Simulation summary

formula; symmetry; case; method; result
YNiPtB2C; Cmme, no. 67; periodic 1/1 multilayer; DFT (PBEsol); density of states within about 0.4 eV of the Fermi level 0.371 states/eV per atom
Ag8InSbBi2; P-4m2, no. 115; periodic 1/1 multilayer; DFT-LDA; density of states within about 0.4 eV of the Fermi level 0.351 states/eV per atom
Pd6CuAuIn2; P-1, no. 2; periodic 2/2 multilayer; DFT (PBEsol); volume 15.4 Å³/atom
ordered SrSi0.5Ge0.5O3; Pmma, no. 51; periodic 2/2 multilayer; BEEF-vdW; "hole mass (harmonic mean over directions) 1.205 m_e; median energy of the optical transitions 9.652 eV"